| formula | space group | system | method | remark | result |
|---|---|---|---|---|---|
| SiHI₃ surface species on C54-TiSi₂(131) with Si and Ti in the outermost layer (axis lengths a < b < c) | - | - | r2SCAN+rVV10//rev-vdW-DF2 | the same calculation in rev-vdW-DF2 missed its lab check; an adsorbate has partly split; some starts fell apart, so it may be short-lived | Ead (negative = bound) -2.51 eV; formation energy (gas-phase references: HI, SiH₄, H₂) -4.61 eV |
| clean Ru(0001) | - | O atom (in C13H17HfO; bonded to C and Hf, and to Ru of the surface) of reacted Hf(MeCp)2Me(OMe) (split into C13H17HfO (on Ru) and CH3 (on Ru)), adsorbed at a surface density of 0.63 × 10¹⁴ per cm² | r2SCAN ΔSCF on r2SCAN+rVV10 geometries | not checked against measurements; other products may be lower | core-level O 1s binding-energy shift (relative to O bonded to C and Hf in gaseous Hf(MeCp)2Me(OMe), after adding the adsorbate-free surface's work function) 0.30 eV; initial-state part of the O 1s shift (relative to O bonded to C and Hf in gaseous Hf(MeCp)2Me(OMe), after adding the adsorbate-free surface's work function) 2.62 eV; final-state (screening) part of the O 1s shift (relative to O bonded to C and Hf in gaseous Hf(MeCp)2Me(OMe), after adding the adsorbate-free surface's work function) -2.32 eV |
| the reaction tmeda* → CH3N(CH3)CH2CHN(CH3)CH3* + H* on Ni/Si-terminated NiSi(010) (axes b < a < c) | - | tmeda: tetramethylethylenediamine | optB88-vdW//rev-vdW-DF2 | not checked against measurements | surface reaction energy ΔE, each adsorbate in its own cell -0.75 eV |
| TiN | Fm3̄m | Ru interstitial | PBEsol on r2SCAN geometries | not checked against measurements | solution energy of Ru relative to bulk Ru 9.65 eV |
| ZnInGaO₄ | R3m | Fe dopant on a Ga site, ordered cell, q = +1, 4 unpaired spins, no phonon-electron scattering, n_def = 1e20 cm⁻³, isotropic average | PBEsol (partly with r2SCAN force constants) + T-matrix and Boltzmann transport | the same calculation in r2SCAN missed its lab check on dopants that give free carriers; the defect's scattering is probably a little low; leaves out scattering by the defect's spin or reorientation; the change in the bonds probably reaches beyond the atoms calculated; the real, disordered material conducts heat much less well | kL (T = 200 K) 38.4 W m-1 K-1; kL (T = 400 K) 15.7 W m-1 K-1; kL (T = 600 K) 9.81 W m-1 K-1 |
| excess Si atom in non-crystalline Ti₃₅Al₁₅N₅₀ | - | relaxation started from the biggest holes in the network, averaged over sites | r2SCAN meta-GGA | this method missed its lab check; a learned potential made the glass; single hops understate the barrier to diffusion | lowest single-hop migration barrier 1.67 eV; saddle-point energy of the lowest-barrier hop relative to bulk Si 2.41 eV |
| 4H-SiC:B (P63mc, [B] = 1.0×10²¹ cm⁻³, 2.08% of Si sites) | - | charge-neutral periodic doping, hexagonal site bonded to 4 carbon atoms, cell fixed to the undoped r2SCAN lattice, dopant site symmetry 3m, no spin-orbit interaction | LAK on r2SCAN geometries | the same calculation in HSE06 missed its lab check; another form is close in energy, and other methods may prefer it | rigid-band optical mass of the undoped host at the same hole density 1.07 m_0; unscreened plasma energy of the undoped host in the rigid-band approximation at the same hole concentration 1.14 eV |
| NiPdP | P6̄2m | geometry optimized at the r²SCAN level | LAK + Boltzmann transport with a constant mean free path | not checked against measurements | transverse ordinary magnetoresistance Δρ/ρ0 (three-axis mean, B × mean free path = 100 T·nm) 1.8 %; transverse ordinary magnetoresistance Δρ/ρ0 (three-axis mean, B × mean free path = 1000 T·nm) 47 %; longitudinal orbital MR (three-axis average, field × mean free path = 100 T nm) 0.91 %; longitudinal orbital MR (three-axis average, field × mean free path = 1000 T nm) 20 % |
| hydroxylated monoclinic ZrO2(-111), with 2.3 terminal OH, 2.3 bridging OH and 2.3 H2O per nm² | - | etch step *Zr + *OH + HBr(g) → *Zr-Br + H2O(g) (HBr turning OH into H2O), 1.33 nm² supercell | r2SCAN+rVV10 | - | highest occupied level of the slab relative to the vacuum level before reaction -6.65 eV; lowest unoccupied orbital energy of the initial slab on the absolute vacuum scale -2.17 eV; highest occupied energy level of the slab relative to vacuum after the reaction step and removal of any gaseous product -6.61 eV; E_LUMO of the reacted slab (E_vac = 0, any gas product removed) -2.47 eV |
| bare W(110) | - | reaction Hf(MeCp)2Me2 → HfC13H15* + H* + H* + CH3* (in which further bonds part too; Hf(MeCp)2Me2 = dimethylbis(methylcyclopentadienyl)hafnium), 1.13 nm² cell | rev-vdW-DF2//r2SCAN+rVV10 | r2SCAN+rVV10 missed its lab check on barriers; a higher saddle may lie on the way; crowded by its periodic images; other bonds change too | apparent barrier (transition state vs. separated reactants) -2.06 eV |
| gas-phase reaction ZnEt2(NMe3) → ZnEt2 + NMe3 | - | - | PBE0-D3(BJ) | not checked against measurements | bond dissociation enthalpy, ΔH_298 38.6 kJ/mol; entropy change of the reaction at 298 K and 1 bar 160 J/(mol K) |
| clean Rh(111) | - | surface Rh atom (bonded to 9 Rh, and to 2 O of the adsorbate; 0.1 Å above the adsorbate-free surface's top heavy atom; one of 2 alike) beside intact adsorbed RuO4, adsorbed at a surface density of 1.01 × 10¹⁴ per cm² | RPBE ΔSCF on r2SCAN+rVV10 geometries | its lab check passed, but had no case like this; partly dissociated, with a bond stretched by over 18%; at best metastable, as a reacted form is lower | BE(Rh 3d5/2) relative to the Fermi edge with single-line experimental calibration 307.39 eV; Rh 3d5/2 core-level shift with respect to the substrate line 0.17 eV |
| the gas-phase reaction Zr(tBu)4 → Zr(tBu)3 + tBu | - | - | r2SCAN-D4//PBE0-D3(BJ) | not checked against measurements | bond dissociation enthalpy, ΔH_298 222.3 kJ/mol |
| VSi₂ | P6₂22 | H interstitial, another low-energy site, H coordinated by 2 V and 2 Si, 1.62 Å from the closest ideal Si lattice site | RPBE on rescaled r2SCAN geometries | not checked against measurements | energy above the r2SCAN ground-state configuration (H coordinated by 2 V and 2 Si, ZPE not included) 0.20 eV |
| gas-phase reaction SiCl2(CH3)2 → SiCl(CH2)(CH3) + HCl | - | - | transition-state theory on CCSD(T)//PBE0-D3(BJ) with Lindemann falloff | the same calculation in ωB97M-V missed its lab check on main-group rates | log10 of the first-order rate constant in s⁻¹ at 300 °C under 100 Pa of N₂ -16.1 |
| a-In–Ga–Zn–O with cation ratio In:Ga:Zn = 1:2:1 | - | Zn atom (bonded to 3 O; to 4 O without the defect; 2.06 Å from the defect) at an O vacancy holding two H (charge +2; as one H on metal and a hydroxyl; the missing O was bonded to 1 Ga and 3 Zn; nearest metals Zn at 1.8 Å, Zn at 1.9 Å, Zn at 2.1 Å, Ga at 2.4 Å and In at 3.4 Å) | r2SCAN meta-GGA | such values missed their lab check; a learned potential made the glass; the sign means little, as η is near 1 | C_Q(⁶⁷Zn) 39.8 MHz; quadrupole asymmetry parameter η 0.99 |
| dissociation of adsorbed SiHF into SiH* and F* on Si-terminated Mo₃Si(110) | - | - | rev-vdW-DF2 | not checked against measurements | surface reaction energy ΔE, each adsorbate in its own cell 0.15 eV |
| Si vacancy near the interface of SiO2 on 4H-SiC(11-20) | - | in 4H-SiC, 3.8 Å from interface 2, site coordinated by 4 C | TASK | one site in one model; the same calculation in HSE06 missed its lab check | Hubbard U of the defect level, U_eff, with q = -2 as the middle charge state 0.62 eV; Hubbard U of the defect level, U_eff, with q = -3 as the middle charge state 0.56 eV |
| chlorine-terminated Si(110) surface | - | reaction BH3(g) + Cl* → BH2* + HCl(g) (exchange with a surface group; the two bonds swap partners) at a surface Si atom, surface cell area 1.25 nm² | ωB97M-V//r2SCAN+rVV10 | not checked against measurements; includes the strain of a crowded layer | ΔE_rxn from the separated reactants to the separated products 0.46 eV |
| gaseous LuO⁺ | - | singlet, cation of: lutetium monoxide | ωB97X-D3(BJ) | - | Hirshfeld partial charge on lutetium 1.51 e; Hirshfeld partial charge on oxygen -0.51 e |
| TaBe3 | R-3m | r2SCAN structure | DFT (PBEsol) | - | average Fermi velocity 4.56 ×10⁵ m/s |
| Al4Ca | I4/mmm | Ca vacancy | r2SCAN meta-GGA | - | ΔV_rel, 125-site supercell -2.7 Å^3 |
| a-Al₂O₃ with F coverage of 7.2 nm⁻² | - | F atom (bonded to W, and to Al of the surface; one of 3 alike) of intact adsorbed WF6, adsorbed at a surface density of 0.90 × 10¹⁴ per cm² | HSE06 ΔSCF on r2SCAN+rVV10 geometries | its lab check passed, but had no case like this; one small patch, and a learned potential made the glass; the surface is metastable, as it has a lower form; a bond of the surface opens | F 1s binding energy (referenced to the vacuum level of the adsorbate-free surface, calibrated to one measured line) 692.65 eV |
| SiO2 | - | recoiling O atom, α-quartz structure, bonded to 2 Si, 180-atom cell at 0 K, kicked about 3° off [11-20], 22° from pointing at a bonded neighbour, on a line that passes 0.3 Å from the O atom 4.9 Å ahead, one trajectory after a recoil of 39.1 eV | r2SCAN molecular dynamics | - | time of maximum potential energy 55.3 fs; PKA displacement magnitude Δr at maximum E_pot 4.25 Å; minimum O–O distance reached in the cell 1.75 Å; O–Si distance of closest approach in the simulation cell 1.07 Å; minimum Si–Si distance reached in the cell 2.36 Å |
| Si-terminated NiSi₂(111) slab with Al substituted at one Si site 1.4 Å below the surface | - | - | r2SCAN+rVV10 on rescaled rev-vdW-DF2 geometries | the same calculation in rev-vdW-DF2 missed its lab check on pure metals | substitution energy of Al for Si relative to bulk Al and bulk Si -0.51 eV; seg. energy (ref. like site at depth 4.6 Å, negative favors this site) 0.34 eV |
| gas-phase silylation Ni(acac)2 + SiH4 → Ni(SiH3)(acac) + Hacac | - | Hacac: acetylacetone (enol), acac: acetylacetonate | ωB97X-D3(BJ) | a ground state's spin is unsure | entropy change of the reaction at 298 K and 1 bar 52.3 J/(mol K); zero-point energy difference (products minus reactants) 7.7 kJ/mol |
| the gas-phase dissociative electron attachment e⁻ + AsOF3 → AsOF2 + F⁻ | - | - | r2SCAN-D4//ωB97X-D3(BJ) | not checked against measurements | thermodynamic threshold (T = 0 K) 0.92 eV |
| 4H-SiC | - | Rh dopant on a Si site, at a hexagonal (h) Si lattice site, total spin moment 0 μB in the +1 charge state and 1 μB in the 0 charge state | r2SCAN + one-dimensional multiphonon theory with HSE06 coupling | from an extrapolated curve; other routes probably dominate; such values missed their lab check badly, and real capture can be far faster | σn (direct multiphonon, 300 K, q = +1) 1e-18 cm² |
| Sn substituting for Ga together with added H near the amorphous SiO₂/amorphous InGaZnO₄ interface (structural model 2) | - | 6.3 Å from interface 1 on the amorphous InGaZnO₄ side | r2SCAN meta-GGA | one site in one model; not checked against measurements | Eb(H) at EF = EV of a-InGaZnO₄ (vs. free H atom, Eb > 0 means bound) 4.86 eV; energy required to remove the H atom to a free atom, with the Fermi level at midgap of amorphous InGaZnO₄ 4.10 eV; hydrogen binding energy (positive when bound, relative to the free atom) for EF at the bottom of the conduction band of amorphous InGaZnO₄ 3.35 eV |
| product complex of the gas-phase reaction HCl + Si(OH)3(Si(OH)3) → SiH(OH)3 + SiCl(OH)3 | - | singlet; second reactant: a molecular model of an oxygen vacancy, which is an Si-Si bond; surface modeled: silica | r2SCAN-D4//ωB97X-D3(BJ) | not checked against measurements | H − H(separated reactants) at 298 K -167.9 kJ/mol |
| N-doped m-HfO₂ (P21/c), 3.12% of anion sites substituted, with 1.56% compensating O vacancies | - | epitaxially matched to polar-phase (111) at -2% in-plane biaxial strain, oriented to minimize its own energy, Hf₃₂O₆₁N₂ cell | DFT (PBEsol) | not checked against measurements; the monoclinic phase is strongly distorted | mean static k value at fixed strain 20.8; strain-clamped static permittivity along the film normal, long axis at ~55° and twofold axis at ~55° to the normal, normal within its acute angle 21.4; mean high-frequency relative permittivity 5.04; lowest principal static dielectric constant at constant strain 15.5; middle principal static relative permittivity at fixed strain 20.8; largest principal static dielectric constant at fixed strain 26.2 |
| gas-phase dissociative ionization e⁻ + Ir(EtCp)2 → Ir(EtCp) + EtCp⁺ + 2 e⁻ | - | - | ωB97M-V//ωB97X-D3(BJ) | not checked against measurements; a ground state's spin is unsure | thermodynamic threshold (T = 0 K) 12.56 eV |